Computed values

- PbSeTeZn in P2/m: r²SCAN ΔH_f -0.42 eV atom⁻¹
- Cr3Fe3Ge2 in R32, using the Cr3Mo3Ge2 cell parameters: r²SCAN net spin moment 0.84 μ_B/atom